Simulation summary

Q: What does ωB97M-V//r2SCAN+rVV10 with a CCSD(T) cluster correction give for the reaction SiCl4(g) + H* → SiCl3* + HCl(g) (exchange with a surface group; the two bonds swap partners) at a surface Si atom on H-covered Si(001)-2×1 (lateral cell area of 2.36 nm²) (remark: not checked against measurements)?
A: The Ea (relative to the adsorbed state) is 2.24 eV, the ETS relative to separated reactants is 1.87 eV, the reverse activation energy from the adsorbed products is 1.67 eV and the energetic span δE, max(Ej − Ei) with state j after state i, desorption included is 2.24 eV.